First-principles data

In2 Ni1 Pd1 (Fm-3m); r2SCAN; DOS(EF): 0.37 per eV per atom
Ca1 La2 Pt9 (R-3m); r2SCAN; DOS(EF): 0.72 per eV per atom